clean MgO(100) surface, surface Mg atom (bonded to 5 O, and to O of the adsorbate; level with the adsorbate-free surface's top heavy atom; one of 2 alike) beside intact adsorbed H2O2, adsorbed at an areal density of 0.71/nm²; PBEsol ΔSCF on r2SCAN+rVV10 geometries (remark: its calibration, in a metal, may not carry over); Mg 2p3/2 binding energy (referenced to the vacuum level of the adsorbate-free surface, calibrated to one measured line) 53.82 eV
single Ru impurity atom in H-free SiOC glass with 9% C, q = 0, mean over supercells; HSE06 on r2SCAN geometries (remark: not checked against measurements; the glass is a bond-switching model; an electronic state is unsure; a saddle is unconfirmed); barrier to diffuse 10 Å from its lowest-energy site 2.98 eV